Calculated properties

Task: estimate the hybrid DFT (HSE06) result for a substitutional Pd impurity at the Al site in alpha-Al2O3 (lowest-energy structure taken separately for each charge) (remark: the supercell may bias an open shell's anisotropy; not checked against measurements).
Answer: (0/-1) charge transition level above the VBM at -1.5% hydrostatic volume change 3.709 eV, (0/-1) charge transition level above the VBM at +1.5% hydrostatic volume change 3.545 eV, CTL (0/-1) referenced to the valence band edge, -2% in-plane biaxial strain on (001) 3.756 eV, CTL (0/-1) referenced to the valence band edge, +2% in-plane biaxial strain on (001) 3.282 eV, (0/-1) charge transition level above the VBM at -1% strain under uniaxial stress along [100], most favorable defect orientation 3.675 eV and (0/-1) charge transition level above the VBM at +1% strain under uniaxial stress along [100], most favorable defect orientation 3.594 eV

Q: What does hybrid DFT (HSE06) give for Ta at an interstitial site in wurtzite GaN (lowest-energy structure taken separately for each charge) (remark: the same atoms are lower as another defect; not checked against measurements)?
A: The (+3/+2) charge transition level above the VBM at -1.5% hydrostatic volume change is 2.203 eV, the (+3/+2) charge transition level above the VBM at +1.5% hydrostatic volume change is 2.188 eV, the CTL (+3/+2) referenced to the valence band edge, +2% in-plane biaxial strain on (001) is 2.237 eV, the (+3/+2) charge transition level above the VBM at -1% strain under uniaxial stress along [100], most favorable defect orientation is 2.116 eV and the (+3/+2) charge transition level above the VBM at +1% strain under uniaxial stress along [100], most favorable defect orientation is 2.202 eV.

Task: estimate the hybrid DFT (HSE06) result for Zn on Al's site next to interstitial H in wurtzite AlN in P63mc (in its lowest form at each charge) (remark: not checked against measurements).
Answer: (+1/0) charge transition level above the VBM at -1.5% hydrostatic volume change 0.083 eV, (+1/0) charge transition level above the VBM at +1.5% hydrostatic volume change 0.101 eV, CTL (+1/0) referenced to the valence band edge, -2% in-plane biaxial strain on (001) 0.298 eV, (+1/0) charge transition level above the VBM at -1% strain under uniaxial stress along [100], most favorable defect orientation 0.160 eV and (+1/0) charge transition level above the VBM at +1% strain under uniaxial stress along [100], most favorable defect orientation 0.093 eV

Task: estimate the hybrid DFT (HSE06) result for a Ga interstitial in monoclinic InGaZnO4 in P2/m, no. 10 (cations ordered, energetically most favourable configuration at each charge) (remark: the same atoms are lower as another defect; not checked against measurements).
Answer: (+3/+1) charge transition level above the VBM at -1.5% hydrostatic volume change 2.817 eV, (+3/+1) charge transition level above the VBM at +1.5% hydrostatic volume change 2.786 eV, CTL (+3/+1) referenced to the valence band edge, -2% in-plane biaxial strain on (001) 2.983 eV, CTL (+3/+1) referenced to the valence band edge, +2% in-plane biaxial strain on (001) 2.622 eV, CTL (+3/+1) referenced to the valence band edge at -1% strain, uniaxial loading along [100] 2.812 eV and CTL (+3/+1) referenced to the valence band edge at +1% strain, uniaxial loading along [100] 2.789 eV

Task: estimate the hybrid DFT (HSE06) result for a substitutional Ir impurity at the Hf site in monoclinic HfO2 (lowest-energy structure taken separately for each charge) (remark: the spin is unsure; the supercell may bias an open shell's anisotropy; not checked against measurements).
Answer: (+1/0) charge transition level above the VBM at -1.5% hydrostatic volume change 1.724 eV, (+1/0) charge transition level above the VBM at +1.5% hydrostatic volume change 1.575 eV, CTL (+1/0) referenced to the valence band edge, -2% in-plane biaxial strain on (001) 1.682 eV, CTL (+1/0) referenced to the valence band edge, +2% in-plane biaxial strain on (001) 1.651 eV, CTL (+1/0) referenced to the valence band edge at -1% strain, uniaxial loading along [100] 1.688 eV and CTL (+1/0) referenced to the valence band edge at +1% strain, uniaxial loading along [100] 1.600 eV

Q: What does hybrid DFT (HSE06) give for Nb on Mg's site in MgO in Fm-3m (in its lowest form at each charge) (remark: the supercell may bias an open shell's anisotropy; not checked against measurements)?
A: The (+3/+2) charge transition level above the VBM at -1.5% hydrostatic volume change is 2.612 eV, the (+3/+2) charge transition level above the VBM at +1.5% hydrostatic volume change is 2.724 eV, the charge transition level ε(+3/+2) relative to the VBM at -2% biaxial strain in the (001) plane, most favorable defect orientation is 2.514 eV, the charge transition level ε(+3/+2) relative to the VBM at +2% biaxial strain in the (001) plane, most favorable defect orientation is 2.722 eV, the (+3/+2) charge transition level above the VBM at -1% strain under uniaxial stress along [110], most favorable defect orientation is 2.608 eV and the (+3/+2) charge transition level above the VBM at +1% strain under uniaxial stress along [110], most favorable defect orientation is 2.638 eV.

Q: What does hybrid DFT (HSE06) give for a substitutional Au impurity at the Si site in 4H-SiC (lowest-energy structure taken separately for each charge) (remark: not checked against measurements)?
A: The (0/-1) charge transition level above the VBM at -1.5% hydrostatic volume change is 1.553 eV, the (0/-1) charge transition level above the VBM at +1.5% hydrostatic volume change is 1.530 eV, the CTL (0/-1) referenced to the valence band edge, -2% in-plane biaxial strain on (001) is 1.331 eV, the CTL (0/-1) referenced to the valence band edge, +2% in-plane biaxial strain on (001) is 1.555 eV, the (0/-1) charge transition level above the VBM at -1% strain under uniaxial stress along [100], most favorable defect orientation is 1.449 eV and the (0/-1) charge transition level above the VBM at +1% strain under uniaxial stress along [100], most favorable defect orientation is 1.527 eV.

Q: What does hybrid DFT (HSE06) give for Au on Si's site in diamond cubic Si in Fd-3m (in its lowest form at each charge) (remark: the spin is unsure)?
A: The (0/-1) charge transition level above the VBM at -1.5% hydrostatic volume change is 0.609 eV, the (0/-1) charge transition level above the VBM at +1.5% hydrostatic volume change is 0.616 eV, the charge transition level ε(0/-1) relative to the VBM at -2% biaxial strain in the (001) plane, most favorable defect orientation is 0.607 eV, the charge transition level ε(0/-1) relative to the VBM at +2% biaxial strain in the (001) plane, most favorable defect orientation is 0.378 eV and the (0/-1) charge transition level above the VBM at +1% strain under uniaxial stress along [110], most favorable defect orientation is 0.599 eV.

Q: What does hybrid DFT (HSE06) give for a substitutional Al impurity at the Si site in alpha-quartz SiO2 (lowest-energy structure taken separately for each charge) (remark: the supercell may bias an open shell's anisotropy; not checked against measurements)?
A: The (+1/0) charge transition level above the VBM at -1.5% hydrostatic volume change is 0.193 eV, the (+1/0) charge transition level above the VBM at +1.5% hydrostatic volume change is 0.192 eV, the CTL (+1/0) referenced to the valence band edge, -2% in-plane biaxial strain on (001) is 0.241 eV, the CTL (+1/0) referenced to the valence band edge, +2% in-plane biaxial strain on (001) is 0.217 eV, the (+1/0) charge transition level above the VBM at -1% strain under uniaxial stress along [100], most favorable defect orientation is 0.210 eV and the (+1/0) charge transition level above the VBM at +1% strain under uniaxial stress along [100], most favorable defect orientation is 0.193 eV.

Q: What does hybrid DFT (HSE06) give for H at an interstitial site in β-Si3N4 in P63/m, no. 176 (lowest-energy structure taken separately for each charge) (remark: not checked against measurements)?
A: The (+1/-1) charge transition level above the VBM at -1.5% hydrostatic volume change is 3.356 eV, the (+1/-1) charge transition level above the VBM at +1.5% hydrostatic volume change is 3.304 eV, the CTL (+1/-1) referenced to the valence band edge, -2% in-plane biaxial strain on (001) is 3.402 eV, the CTL (+1/-1) referenced to the valence band edge, +2% in-plane biaxial strain on (001) is 3.245 eV, the (+1/-1) charge transition level above the VBM at -1% strain under uniaxial stress along [100], most favorable defect orientation is 3.325 eV and the (+1/-1) charge transition level above the VBM at +1% strain under uniaxial stress along [100], most favorable defect orientation is 3.289 eV.

Q: What does hybrid DFT (HSE06) give for Cu on Zn's site next to F on O's site in wurtzite ZnO in P63mc (in its lowest form at each charge) (remark: not checked against measurements)?
A: The (+1/0) charge transition level above the VBM at -1.5% hydrostatic volume change is 2.129 eV, the (+1/0) charge transition level above the VBM at +1.5% hydrostatic volume change is 2.125 eV, the CTL (+1/0) referenced to the valence band edge, +2% in-plane biaxial strain on (001) is 2.179 eV, the (+1/0) charge transition level above the VBM at -1% strain under uniaxial stress along [100], most favorable defect orientation is 2.108 eV and the (+1/0) charge transition level above the VBM at +1% strain under uniaxial stress along [100], most favorable defect orientation is 2.128 eV.